Simulation summary

crystal & symmetry & theory & remark & energy of mixing from HfZrSSe3 and HfTiSSe3 in the C2/m structure [meV/atom] \\
\hline
monoclinic Hf2ZrTiS2Se6 & Cm, #8 & r2SCAN & doubtful: it includes the strain energy of another functional's geometry & 3.505 \\